First-principles data

GB diffusion of S in fcc Cu, Σ9 (114)[1-10] symmetric tilt boundary; r2SCAN meta-GGA (remark: this method missed its lab check); segregation energy relative to the most stable site in bulk Cu (negative = favourable): -0.51 eV